a learned potential, which relaxed it where DFT didn't run on tetragonal potassium lanthanum antimonide (K3LaSb2) (#122) finished: volume after relaxation with a machine-learning potential only = 38.50 Å^3/atom, MLIP formation energy of the MLIP-relaxed structure = -0.518 eV atom⁻¹, ML-predicted energy above hull at the ML-relaxed geometry = 286 meV/atom
the learned potential PET-MAD, at its own relaxed structure and not DFT's run on monoclinic Li3AsF6 (#12) finished: volume after relaxation with a machine-learning potential only = 11.53 Å^3/atom, MLIP formation energy of the MLIP-relaxed structure = -2.774 eV atom⁻¹, ML-predicted energy above hull at the ML-relaxed geometry = 42 meV/atom
a learned potential, which relaxed it where DFT didn't run on RbZnGaAs2 (I-4m2) finished: volume after relaxation with a machine-learning potential only = 24.25 Å^3/atom, MLIP formation energy of the MLIP-relaxed structure = -0.489 eV atom⁻¹, ML-predicted energy above hull at the ML-relaxed geometry = 18 meV/atom
a learned potential, which relaxed it where DFT didn't run on tetragonal barium cadmium antimonide (BaCdSb) (#129) finished: volume after relaxation with a machine-learning potential only = 32.16 Å^3/atom, MLIP formation energy of the MLIP-relaxed structure = -0.691 eV atom⁻¹, ML-predicted energy above hull at the ML-relaxed geometry = 171 meV/atom
the learned potential PET-OMATPES, at its own relaxed structure and not DFT's run on tetragonal intermetallic UIr2Be2 (#139) finished: volume after relaxation with a machine-learning potential only = 14.76 Å^3/atom, MLIP formation energy of the MLIP-relaxed structure = -0.665 eV atom⁻¹, ML-predicted energy above hull at the ML-relaxed geometry = 5 meV/atom
the learned potential PET-MAD, at its own relaxed structure and not DFT's run on monoclinic titanium dioxide (#14) finished: volume after relaxation with a machine-learning potential only = 10.28 Å^3/atom, MLIP formation energy of the MLIP-relaxed structure = -3.327 eV atom⁻¹, ML-predicted energy above hull at the ML-relaxed geometry = 14 meV/atom
a learned potential, which relaxed it where DFT didn't run on monoclinic LiSiBO4 (#7) finished: volume after relaxation with a machine-learning potential only = 9.23 Å^3/atom, MLIP formation energy of the MLIP-relaxed structure = -2.826 eV atom⁻¹, ML-predicted energy above hull at the ML-relaxed geometry = 100 meV/atom
a learned potential, which relaxed it where DFT didn't run on cubic sodium ruthenium oxide (NaRuO3) (#227) finished: volume after relaxation with a machine-learning potential only = 12.63 Å^3/atom, MLIP formation energy of the MLIP-relaxed structure = -1.174 eV atom⁻¹, ML-predicted energy above hull at the ML-relaxed geometry = 100 meV/atom
the learned potential PET-MAD, at its own relaxed structure and not DFT's run on monoclinic yttrium borate (#8) finished: volume after relaxation with a machine-learning potential only = 10.77 Å^3/atom, MLIP formation energy of the MLIP-relaxed structure = -3.305 eV atom⁻¹, ML-predicted energy above hull at the ML-relaxed geometry = 81 meV/atom
the learned potential PET-MAD, at its own relaxed structure and not DFT's run on cubic zirconium trihydride (#223) finished: volume after relaxation with a machine-learning potential only = 6.86 Å^3/atom, MLIP formation energy of the MLIP-relaxed structure = -0.494 eV atom⁻¹, ML-predicted energy above hull at the ML-relaxed geometry = 45 meV/atom
a learned potential, which relaxed it where DFT didn't run on triclinic barium lead vanadium oxide (Ba3Pb3V4O16) (#1) finished: volume after relaxation with a machine-learning potential only = 15.40 Å^3/atom, MLIP formation energy of the MLIP-relaxed structure = -2.500 eV atom⁻¹, ML-predicted energy above hull at the ML-relaxed geometry = 13 meV/atom
the learned potential PET-OMATPES, at its own relaxed structure and not DFT's run on monoclinic bismuth ferrite (#13) finished: volume after relaxation with a machine-learning potential only = 16.39 Å^3/atom, MLIP formation energy of the MLIP-relaxed structure = -1.371 eV atom⁻¹, ML-predicted energy above hull at the ML-relaxed geometry = 59 meV/atom
a learned potential, which relaxed it where DFT didn't run on monoclinic silver lutetium fluoride (AgLu2F7) (#12) finished: volume after relaxation with a machine-learning potential only = 12.04 Å^3/atom, MLIP formation energy of the MLIP-relaxed structure = -3.695 eV atom⁻¹, ML-predicted energy above hull at the ML-relaxed geometry = 65 meV/atom
a learned potential, which relaxed it where DFT didn't run on monoclinic barium manganese tin arsenide (Ba2Mn2SnAs3) (#6) finished: volume after relaxation with a machine-learning potential only = 26.52 Å^3/atom, MLIP formation energy of the MLIP-relaxed structure = -0.799 eV atom⁻¹, ML-predicted energy above hull at the ML-relaxed geometry = 56 meV/atom
a learned potential, which relaxed it where DFT didn't run on tetragonal intermetallic Li9Fe2Pd9 (#99) finished: volume after relaxation with a machine-learning potential only = 12.88 Å^3/atom, MLIP formation energy of the MLIP-relaxed structure = -0.334 eV atom⁻¹, ML-predicted energy above hull at the ML-relaxed geometry = 31 meV/atom
the learned potential PET-OMATPES, at its own relaxed structure and not DFT's run on rhombohedral Eu2S3O12 (#155) finished: volume after relaxation with a machine-learning potential only = 18.15 Å^3/atom, MLIP formation energy of the MLIP-relaxed structure = -2.073 eV atom⁻¹, ML-predicted energy above hull at the ML-relaxed geometry = 37 meV/atom
a learned potential, which relaxed it where DFT didn't run on MnTaF8 (C2) finished: volume after relaxation with a machine-learning potential only = 13.00 Å^3/atom, MLIP formation energy of the MLIP-relaxed structure = -3.011 eV atom⁻¹, ML-predicted energy above hull at the ML-relaxed geometry = 71 meV/atom
a learned potential, which relaxed it where DFT didn't run on monoclinic zirconium iron germanide (Zr4Fe3Ge4) (#6) finished: volume after relaxation with a machine-learning potential only = 16.71 Å^3/atom, MLIP formation energy of the MLIP-relaxed structure = -0.562 eV atom⁻¹, ML-predicted energy above hull at the ML-relaxed geometry = 106 meV/atom
a learned potential, which relaxed it where DFT didn't run on LiAuSnTe2 (P4/nmm) finished: volume after relaxation with a machine-learning potential only = 25.03 Å^3/atom, MLIP formation energy of the MLIP-relaxed structure = -0.398 eV atom⁻¹, ML-predicted energy above hull at the ML-relaxed geometry = 96 meV/atom
a learned potential, which relaxed it where DFT didn't run on triclinic Pb4P2S9 (#1) finished: volume after relaxation with a machine-learning potential only = 25.55 Å^3/atom, MLIP formation energy of the MLIP-relaxed structure = -0.376 eV atom⁻¹, ML-predicted energy above hull at the ML-relaxed geometry = 90 meV/atom
a learned potential, which relaxed it where DFT didn't run on orthorhombic rubidium copper beryllium arsenide (RbCu3BeAs2) (#62) finished: volume after relaxation with a machine-learning potential only = 17.81 Å^3/atom, MLIP formation energy of the MLIP-relaxed structure = -0.214 eV atom⁻¹, ML-predicted energy above hull at the ML-relaxed geometry = 42 meV/atom
the learned potential PET-MAD, at its own relaxed structure and not DFT's run on Li4SnO4 (C2/m) finished: volume after relaxation with a machine-learning potential only = 10.35 Å^3/atom, MLIP formation energy of the MLIP-relaxed structure = -2.022 eV atom⁻¹, ML-predicted energy above hull at the ML-relaxed geometry = 29 meV/atom
a learned potential, which relaxed it where DFT didn't run on RbLiHfO3 (Cmcm) finished: volume after relaxation with a machine-learning potential only = 13.98 Å^3/atom, MLIP formation energy of the MLIP-relaxed structure = -2.920 eV atom⁻¹, ML-predicted energy above hull at the ML-relaxed geometry = 12 meV/atom
a learned potential, which relaxed it where DFT didn't run on hexagonal scandium zirconium germanide (ScZrGe) (#189) finished: volume after relaxation with a machine-learning potential only = 19.81 Å^3/atom, MLIP formation energy of the MLIP-relaxed structure = -0.734 eV atom⁻¹, ML-predicted energy above hull at the ML-relaxed geometry = 58 meV/atom
the learned potential PET-MAD, at its own relaxed structure and not DFT's run on orthorhombic lanthanum yttrium scandium oxide (LaYSc2O6) (#63) finished: volume after relaxation with a machine-learning potential only = 12.84 Å^3/atom, MLIP formation energy of the MLIP-relaxed structure = -3.819 eV atom⁻¹, ML-predicted energy above hull at the ML-relaxed geometry = 53 meV/atom
the learned potential PET-OMATPES, at its own relaxed structure and not DFT's run on orthorhombic europium orthosilicate (#36) finished: volume after relaxation with a machine-learning potential only = 14.53 Å^3/atom, MLIP formation energy of the MLIP-relaxed structure = -3.135 eV atom⁻¹, ML-predicted energy above hull at the ML-relaxed geometry = 35 meV/atom
a learned potential, which relaxed it where DFT didn't run on tetragonal intermetallic Lu5Mg2Ir (#140) finished: volume after relaxation with a machine-learning potential only = 25.68 Å^3/atom, MLIP formation energy of the MLIP-relaxed structure = -0.230 eV atom⁻¹, ML-predicted energy above hull at the ML-relaxed geometry = 109 meV/atom
a learned potential, which relaxed it where DFT didn't run on tetragonal sodium barium ruthenium oxide (NaBaRuO4) (#129) finished: volume after relaxation with a machine-learning potential only = 13.75 Å^3/atom, MLIP formation energy of the MLIP-relaxed structure = -1.791 eV atom⁻¹, ML-predicted energy above hull at the ML-relaxed geometry = 127 meV/atom
the learned potential PET-MAD, at its own relaxed structure and not DFT's run on tetragonal radium silver antimonide (RaAgSb2) (#139) finished: volume after relaxation with a machine-learning potential only = 33.27 Å^3/atom, MLIP formation energy of the MLIP-relaxed structure = -0.517 eV atom⁻¹
the learned potential PET-MAD, at its own relaxed structure and not DFT's run on monoclinic rubidium palladium tin arsenide (RbPd3SnAs) (#12) finished: volume after relaxation with a machine-learning potential only = 23.70 Å^3/atom, MLIP formation energy of the MLIP-relaxed structure = -0.477 eV atom⁻¹, ML-predicted energy above hull at the ML-relaxed geometry = 81 meV/atom
a learned potential, which relaxed it where DFT didn't run on orthorhombic chromium oxyhydroxide (#43) finished: volume after relaxation with a machine-learning potential only = 9.03 Å^3/atom, MLIP formation energy of the MLIP-relaxed structure = -1.807 eV atom⁻¹, ML-predicted energy above hull at the ML-relaxed geometry = 88 meV/atom
the learned potential PET-MAD, at its own relaxed structure and not DFT's run on tetragonal RbRu4As3Se (#139) finished: volume after relaxation with a machine-learning potential only = 22.30 Å^3/atom, MLIP formation energy of the MLIP-relaxed structure = -0.343 eV atom⁻¹, ML-predicted energy above hull at the ML-relaxed geometry = 135 meV/atom